Computed values

Q: What does r2SCAN give for KNaMn2P2 (P4/nmm, No. 129)?
A: The magnetic moment per atom is 0.0 Bohr magnetons per atom.

Q: What does r²SCAN+rVV10 give for ordered Cs0.2K0.8Br (Pmmn, No. 59)?
A: The magnetic moment per atom is 0.0 Bohr magnetons per atom.

Q: What does r²SCAN+rVV10 give for Mn2ZnAs2 (P42/nmc, No. 137)?
A: The magnetic moment per atom is 0.0 Bohr magnetons per atom.

Q: What does r²SCAN+U give for MnTiCl4 (C2/c, No. 15)?
A: The magnetic moment per atom is 0.0 Bohr magnetons per atom.

Q: What does r2SCAN give for ThTiAsH (P4/nmm, No. 129)?
A: The magnetic moment per atom is 0.0 Bohr magnetons per atom.

Task: estimate the r²SCAN+rVV10 result for cesium hexafluorovanadate(V) (R-3, No. 148).
Answer: magnetic moment per atom 0.0 Bohr magnetons per atom

Q: What does PBE give for barium bromide iodide (Pnma, No. 62)?
A: The magnetic moment per atom is 0.0 Bohr magnetons per atom.

Task: estimate the PBE result for Rb2CrF6 (I4/mmm).
Answer: magnetic moment per atom 0.0 Bohr magnetons per atom

Q: What does r²SCAN+rVV10 give for CuAlSnSe4 (I-4)?
A: The magnetic moment per atom is 0.0 Bohr magnetons per atom.

Q: What does HSE06+D3 give for P2Se2S (Cmc21, No. 36)?
A: The magnetic moment per atom is 0.0 Bohr magnetons per atom.

Task: estimate the r2SCAN result for Ca3Ac2Ta2N6 (I4/mmm, No. 139).
Answer: magnetic moment per atom 0.0 Bohr magnetons per atom

Q: What does r²SCAN+D3 give for LiSrSb (Pnma, No. 62)?
A: The magnetic moment per atom is 0.0 Bohr magnetons per atom.

Q: What does r²SCAN+U give for MgMoO3(SeO3) (P21, No. 4)?
A: The magnetic moment per atom is 0.0 Bohr magnetons per atom.

Q: What does PBE give for ScNiGa (Pnma, No. 62)?
A: The magnetic moment per atom is 0.0 Bohr magnetons per atom.

Q: What does PBE give for CuVO3 (R32, No. 155)?
A: The magnetic moment per atom is 0.0 Bohr magnetons per atom.

Q: What does r2SCAN give for CsZr2N3 (I4/mmm, No. 139)?
A: The magnetic moment per atom is 0.0 Bohr magnetons per atom.

Task: estimate the r2SCAN result for Zr2RhCu (Fm-3m, No. 225).
Answer: magnetic moment per atom 0.0 Bohr magnetons per atom

Q: What does r2SCAN give for U6C5As3 (C2/m)?
A: The magnetic moment per atom is 0.3 Bohr magnetons per atom.

Task: estimate the r²SCAN+rVV10 result for Ca2Lu2S5 (Cm, No. 8).
Answer: magnetic moment per atom 0.0 Bohr magnetons per atom

Task: estimate the r2SCAN result for TlMnRhSe3 (P63mc, No. 186).
Answer: magnetic moment per atom 0.0 Bohr magnetons per atom

Task: estimate the r2SCAN result for ZrTa5B6C4 (R-3m, No. 166).
Answer: magnetic moment per atom 0.0 Bohr magnetons per atom

Q: What does r²SCAN+rVV10 give for dimercury dichloride (I4/mmm, No. 139)?
A: The magnetic moment per atom is 0.0 Bohr magnetons per atom.

Task: estimate the r²SCANh result for RbLaF4 (P4/mmm).
Answer: magnetic moment per atom 0.0 Bohr magnetons per atom

Q: What does rev-vdW-DF2 give for HfIrSb (P-62m)?
A: The magnetic moment per atom is 0.0 Bohr magnetons per atom.

Q: What does PBE give for RuRh2Pd5 (P4/mmm)?
A: The magnetic moment per atom is 0.0 Bohr magnetons per atom.

Q: What does PBE give for TiTaN2 (P63/mmc, No. 194)?
A: The magnetic moment per atom is 0.0 Bohr magnetons per atom.

Q: What does r²SCAN+rVV10 give for CdVI4 (Cm, No. 8) (remark: the magnetic order is undecided)?
A: The magnetic moment per atom is 0.5 Bohr magnetons per atom.

Q: What does HSEsol give for Na3Nb3Se2S4 (P-62m)?
A: The magnetic moment per atom is 0.0 Bohr magnetons per atom.

Task: estimate the PBE result for half-Heusler SmPtSb (remark: 4f moments left out).
Answer: magnetic moment per atom 0.0 Bohr magnetons per atom

Task: estimate the PBE result for PbPdF4 (I4/mcm, No. 140).
Answer: magnetic moment per atom 0.0 Bohr magnetons per atom

Task: estimate the r2SCAN result for sodium trioxovanadate(V) (R-3c, No. 167).
Answer: magnetic moment per atom 0.0 Bohr magnetons per atom

Task: estimate the r2SCAN result for SiB4O5N2 (Imm2).
Answer: magnetic moment per atom 0.0 Bohr magnetons per atom